Formula; Symmetry; System; Functional; Shear modulus (Hill average) [GPa]; Young's modulus (Hill average) [GPa]; Elastic constant C11 [GPa]; Elastic constant C12 [GPa]; Elastic constant C13 [GPa]
trigonal LaHBrI; P-3m1; on the lattice of YHBrI; r2SCAN+D3(BJ); 21.64; 56.11; 116.3; 39.40; 19.66